According to HSE12s, a monoclinic Pt₃Sn₄(001) slab (C2/m, monoclinic) (10.8 Å film) (remark: doubtful: it includes the strain energy of another functional's geometry) has a specific surface energy of 0.9 J/m^2.
At the DFT (PBEsol) level, a monoclinic Ni₃AgSn₃(010) slab (Cm, monoclinic) (8.2 Å film) shows a specific surface energy of 1.2 J/m^2.
At the HSE06 hybrid DFT level, a tetragonal CaRuCuSi₂(100) slab (I-4m2, tetragonal) (9.9 Å film) (remark: doubtful: it includes the strain energy of another functional's geometry) shows a specific surface energy of 1.5 J/m^2.
According to DFT-LDA, a rhombohedral La₄InGa₂(10-11) slab (R-3m, rhombohedral) (8.9 Å film) (remark: doubtful: it includes the strain energy of another functional's geometry) has a specific surface energy of 0.9 J/m^2.
According to r2SCAN meta-GGA, the (10-11) surface of Pd2AuBi4 (R-3m) (3.9 Å film) has a specific surface energy of 0.3 J/m^2.
According to DFT-LDA, the (11-20) surface of YScAsTe (R3m) (4.0 Å film) (remark: doubtful: it includes the strain energy of another functional's geometry) has a specific surface energy of 1.1 J/m^2.
At the DFT (PBEsol) level, an orthorhombic Ru₃Al₂B₂(100) slab (Cmmm, orthorhombic) (6.0 Å film) shows a specific surface energy of 2.9 J/m^2.
At the WC level, the (110) surface of Rb2NbF2Br4 (C2/m) (5.9 Å film) shows a specific surface energy of 0.1 J/m^2.